Computed values

Crystal & Space group & Theory & Average volume per atom [Å³ per atom] \\
\hline
orthorhombic CN$_3$Ti$_4$ & Cmmm & r2SCAN & 10 \\
tetragonal La$_2$Te & I4/mmm & r2SCAN & 32 \\
orthorhombic CuInSSe & I2$_1$2$_1$2$_1$ & r2SCAN & 23 \\
rhombohedral Er$_2$Rh$_3$Si & R$\bar{3}$m & PBEsol & 16 \\